amorphous InGaZnO₄, O atom (bonded to 3 In; 3.06 Å from the defect) at interstitial H (charge -1; as H on metal; nearest metals Zn at 1.6 Å, In at 2.1 Å, Zn at 2.8 Å, In at 3.0 Å and Ga at 3.3 Å) by r2SCAN meta-GGA (remark: not checked against measurements; a learned potential made the glass; usually not the lowest form at this charge; without the cell's charged background, about 0.2 eV higher per unit of positive charge; with the core hole its sign may differ) → initial-state contribution to the O 1s binding energy shift from the average over O atoms in the defect-free film -0.50 eV, initial-state O 1s core-level shift (CLS) from the same atom's binding energy in the pristine structure 0.02 eV